At the r²SCAN+rVV10 level, a bilayer of WSiGeN4 (N-Ge-N-W-N-Si-N from the bottom) on WSiGeN4 (N-Si-N-W-N-Ge-N from the bottom) in AbBcBbA CbBaBbC stacking (stacking listed bottom to top, anions in uppercase) (remark: not checked against measurements) shows an energy relative to the AbBcBbA BaAcAaB stacking of 38.22 meV per unit cell, a vertical distance between the nearest atomic planes of adjacent layers of 2.946 Å, an interlayer C-mode frequency (rigid-layer approximation) of 10.3 cm⁻¹ and an interlayer breathing mode frequency in the rigid-layer approximation of 25.7 cm⁻¹. According to rev-vdW-DF2, an antiparallel bilayer of WGe2N4 midway between AbBcBbA BaAcAaB and AbBcBbA CbBaBbC stacking (stacking listed bottom to top, anions in uppercase) (remark: not checked against measurements) has an energy relative to the AbBcBbA BaAcAaB stacking of 34.55 meV per unit cell and a vertical distance between the nearest atomic planes of adjacent layers of 2.998 Å. According to optB86b-vdW, a bilayer of MoSiGeN4 (N-Si-N-Mo-N-Ge-N from the bottom) midway between AbBcBbA BaAcAaB and AbBcBbA CbBaBbC stacking (sites lettered from the bottom, anions in capitals) (remark: not checked against measurements) has an energy relative to the AbBcBbA BaAcAaB stacking of 33.48 meV per unit cell, a vertical distance between the nearest atomic planes of adjacent layers of 3.023 Å and an electrostatic potential step Δφ across the slab (vacuum above minus below) of -1059.5 mV. According to r²SCAN+rVV10, a bilayer of WSiGeN4 (N-Ge-N-W-N-Si-N from the bottom) on WSi2N4 with its upper layer shifted 7/12 of the cell's long diagonal from AbBcBbA AcCbCcA stacking (sites lettered from the bottom, anions in capitals, strained to a common lattice, AbBcBbA BaAcAaB is at 1/3) (remark: not checked against measurements) has an energy relative to the AbBcBbA BaAcAaB stacking of 40.89 meV per unit cell, a vertical distance between the nearest atomic planes of adjacent layers of 3.041 Å and an electrostatic potential step Δφ across the slab (vacuum above minus below) of 538.7 mV.